HSE06 run on ZrTaSi (I4/mmm), (001) surface, 14.6 Å film (remark: doubtful: it includes the strain energy of another functional's geometry) finished: specific surface energy = 1.93 J/m^2
HSE06 run on InBr2(001) (Pnna), 10.3 Å thin film finished: specific surface energy = 0.02 J/m^2
SOGGA run on CsO3(100) (P2_1/c), 11.6 Å thin film (remark: doubtful: it includes the strain energy of another functional's geometry) finished: specific surface energy = 0.07 J/m^2
r2SCAN+SOC run on Fe8Pt(100) (I4/mmm), 4.3 Å thin film (remark: doubtful: it includes the strain energy of another functional's geometry) finished: specific surface energy = 2.53 J/m^2
PET-OMat-S (machine-learned potential) run on TaFeB(10-10) (P-62m), 20.5 Å thin film finished: specific surface energy = 3.53 J/m^2
SCAN+rVV10 run on TaVSi (Pnma), (001) surface, 15.7 Å film (remark: doubtful: it includes the strain energy of another functional's geometry) finished: specific surface energy = 3.23 J/m^2
r2SCAN+SOC run on Pt2AgZn2(101) (P4/mbm), 10.5 Å thin film (remark: doubtful: it includes the strain energy of another functional's geometry) finished: specific surface energy = 1.62 J/m^2
PET-OMat-S (machine-learned potential) run on Cr2As(001) (P4/nmm), 6.2 Å thin film finished: specific surface energy = 1.00 J/m^2